Within r²SCAN+rVV10, amorphous Si72Ca17Mg11 oxynitride with 59% N (remark: a learned potential made the glass) is found to have a harmonic lattice specific heat C_V at 100 K of 0.227 J/g·K, a harmonic lattice specific heat C_V at 150 K of 0.382 J/g·K, a harmonic lattice specific heat C_V at 200 K of 0.515 J/g·K, a harmonic lattice specific heat C_V at 250 K of 0.627 J/g·K, a harmonic lattice specific heat C_V at room temperature of 0.719 J/g·K and a harmonic lattice specific heat C_V at 400 K of 0.855 J/g·K.